hexagonal La2Pd2GeAs [P-6m2, #187], under an applied pressure of 4 GPa | DFT-HSE06 | average volume per atom: 21.8 Å3/atom
SrPtZn [P-6m2] | DFT-PBEsol | average volume per atom: 22.9 Å3/atom